Simulation summary

Mo₂Si₂C (P6₃/mmc)
functional: BEEF-vdW
density of states within about 0.2 eV of the Fermi energy: 0.479 states/eV per atom

MgIrCuGa (F-43m)
functional: DFT-PBEsol
density of states within about 0.2 eV of the Fermi energy: 0.372 states/eV per atom
average vF: 7.861 10⁵ m/s
Hill shear modulus: 31.38 GPa
Young's modulus E in the Hill approximation: 88.06 GPa
c11: 156.8 GPa
c12: 148.7 GPa

InCdSc₂ (Fm3̄m)
functional: HISS
density of states within about 0.2 eV of the Fermi energy: 0.558 states/eV per atom
average vF: 4.237 10⁵ m/s

Pd₂ZrP₂ (P3̄m1)
functional: DFT-r2SCAN
density of states within about 0.2 eV of the Fermi energy: 0.616 states/eV per atom
directionally averaged bare plasma frequency: 5.769 eV
ab-plane unscreened plasma frequency: 5.545 eV
Drude plasma energy ħω_p along the c axis: 6.192 eV
⟨ρλ⟩ (orientational average): 9.040 10⁻¹⁶ Ω m²
product of resistivity and electron mean free path in the ab plane: 9.702 10⁻¹⁶ Ω m²

InPdPtSc (F4̄3m), (111)-plane biaxial strain: -2.4%
functional: DFT-PBEsol
density of states within about 0.2 eV of the Fermi energy: 0.464 states/eV per atom
average vF: 6.641 10⁵ m/s
E_strain: 17.43 meV atom⁻¹
average in-plane stress (tensile positive): -6.897 GPa

Ti₂CS (R3m)
functional: WC
remark: doubtful: the average over energy may be far from the value at the Fermi level itself, and can even change the other way
density of states within about 0.2 eV of the Fermi energy: 0.166 states/eV per atom

Al₂GaPN₂ (P3m1)
functional: DFT (LDA)
density of states within about 0.2 eV of the Fermi energy: 0.112 states/eV per atom

LiPt₂Y (I4/mmm), lattice parameters set to YPt₂Cu values
functional: DFT-PBEsol
density of states within about 0.2 eV of the Fermi energy: 0.560 states/eV per atom
average vF: 4.975 10⁵ m/s
directionally averaged bare plasma frequency: 5.282 eV
ab-plane unscreened plasma frequency: 5.398 eV
Drude plasma energy ħω_p along the c axis: 5.044 eV
⟨ρλ⟩ (orientational average): 10.43 10⁻¹⁶ Ω m²

Ti3Zn2Al (P4/mmm)
functional: DFT-r2SCAN
density of states within about 0.2 eV of the Fermi energy: 0.934 states/eV per atom
directionally averaged bare plasma frequency: 4.046 eV
ab-plane unscreened plasma frequency: 4.397 eV
Drude plasma energy ħω_p along the c axis: 3.232 eV
⟨ρλ⟩ (orientational average): 10.40 10⁻¹⁶ Ω m²
product of resistivity and electron mean free path in the ab plane: 8.471 10⁻¹⁶ Ω m²

RbLiZnF6 (P312), on the lattice of RbLiHgF6
functional: HISS
remark: doubtful: a missing or small moment may come from starting with too little spin, or none
density of states within about 0.2 eV of the Fermi energy: 1.074 states/eV per atom

CrHf₂N₃ (Immm)
functional: DFT-HSE06
density of states within about 0.2 eV of the Fermi energy: 0.171 states/eV per atom
degree of spin polarisation around EF: -11.82 %
maximum site-projected spin moment: 2.929 μB

Au₂PtHf (P4/mmm)
functional: DFT-r2SCAN
density of states within about 0.2 eV of the Fermi energy: 0.878 states/eV per atom
average vF: 3.405 10⁵ m/s

CaPdCuGe2 (I-4m2)
functional: DFT-HSE06
density of states within about 0.2 eV of the Fermi energy: 0.357 states/eV per atom

AlWMoTi (P4mm)
functional: rSCAN
density of states within about 0.2 eV of the Fermi energy: 0.506 states/eV per atom
average vF: 3.071 10⁵ m/s

Zn₆CuMn (P4/mmm), (001)-plane biaxial strain: +2%
functional: optB88-vdW
density of states within about 0.2 eV of the Fermi energy: 0.325 states/eV per atom
maximum site-projected spin moment: 3.009 μB

ordered Ga₀.₆In₀.₄Bi (I4̄m2), (100)-plane biaxial strain: +2.4%
functional: DFT (LDA)
density of states within about 0.2 eV of the Fermi energy: 0.116 states/eV per atom
E_strain: 8.731 meV atom⁻¹
average in-plane stress (tensile positive): 1.708 GPa

La₂C (P4/mmm)
functional: DFT-HSE06
density of states within about 0.2 eV of the Fermi energy: 0.587 states/eV per atom
average vF: 3.968 10⁵ m/s

In2SnBi2 (C2/m), +1% biaxial strain in the (100) plane
functional: DFT-PBEsol
remark: doubtful
density of states within about 0.2 eV of the Fermi energy: 0.462 states/eV per atom
E_strain: 1.142 meV atom⁻¹

CuIr₃ (Pmmm)
functional: r2SCAN+SOC
density of states within about 0.2 eV of the Fermi energy: 0.880 states/eV per atom
average vF: 3.688 10⁵ m/s

Y₂LaNO₂ (P3̄m1), lattice parameters set to LaSc₂NO₂ values
functional: DFT-PBEsol
remark: doubtful: the average over energy may be far from the value at the Fermi level itself, and can even change the other way
density of states within about 0.2 eV of the Fermi energy: 0.226 states/eV per atom

ZnAuZrHf (P4mm)
functional: r2SCAN+SOC
density of states within about 0.2 eV of the Fermi energy: 0.831 states/eV per atom
average vF: 2.663 10⁵ m/s

RhCuMo₂ (Pmm2)
functional: DFT-r2SCAN
density of states within about 0.2 eV of the Fermi energy: 0.689 states/eV per atom
average vF: 4.087 10⁵ m/s
directionally averaged bare plasma frequency: 5.341 eV
⟨ρλ⟩ (orientational average): 8.589 10⁻¹⁶ Ω m²

Hf2S (P-3m1)
functional: r2SCAN-L
density of states within about 0.2 eV of the Fermi energy: 0.264 states/eV per atom
average vF: 4.962 10⁵ m/s

WAl2 (Cmcm), at 3 GPa
functional: DFT-r2SCAN
density of states within about 0.2 eV of the Fermi energy: 0.240 states/eV per atom